{"compound": "monoclinic hafnium oxide", "space_group": "#14", "system": "V_O-S_O, charge +1, spin 1/2, on the O site with 3 Hf at a mean 2.08 Å and the O site with 3 Hf at a mean 2.08 Å, about C1 symmetry, nucleus: Hf with 6 O at 2.03 to 2.24 Å and 1 S at 3.24 Å, 3.43 Å from the atom with the most spin", "method": "DD-PBE0 on HSE06 geometries", "remark": "hardly checked against measurements for such a metal; the orbital term is left out, and may be large; the isotropic part lacks core polarization", "A_iso(¹⁷⁷Hf) [MHz]": 126, "¹⁷⁷Hf dipolar HFC A_dip (A∥ = A_iso + 2A_dip) [MHz]": 9.59}